Computed values

Calculations on a PdIr(10-11) slab (R-3m, #166) (7.1 Å film) with RPBE yield a N(E) within ~0.2 eV of E_F of 1.327 states/eV per atom.
With GGA-PBEsol, we obtain for a TiNbC2(11-20) slab (R-3m, #166) (9.3 Å film) a N(E) within ~0.2 eV of E_F of 0.365 states/eV per atom.
Calculations on a free-standing 2D crystal of CuSnO2 (P4mm, #99) (3 layers) with vdW-DF2 (remark: doubtful) yield a N(E) within ~0.2 eV of E_F of 0.325 states/eV per atom.
Calculations on a thin (100)-oriented layer of WP (about 9 Å thick, with Sb for the outermost P) with GGA-PBE yield a N(E) within ~0.2 eV of E_F of 0.624 states/eV per atom.
Calculations on a thin (10-10)-oriented layer of TaN (about 8 Å thick, with V for the outermost Ta) with GGA-PBE yield a N(E) within ~0.2 eV of E_F of 0.449 states/eV per atom, a spin polarization P close to the Fermi level of 19.02 % and a largest atomic spin magnetic moment of 1.247 μB.
Calculations on the (111) surface of TeS3 (Im-3m) (8.0 Å film) with GGA-PBE yield a N(E) within ~0.2 eV of E_F of 0.671 states/eV per atom.
With GGA-PBE, we obtain for a Si2CGe(100) slab (P-4m2, #115) (5.2 Å film) a N(E) within ~0.2 eV of E_F of 0.348 states/eV per atom.
Calculations on a beta-WB(001) slab (6.2 Å film) with GGA-PBE yield a N(E) within ~0.2 eV of E_F of 0.616 states/eV per atom.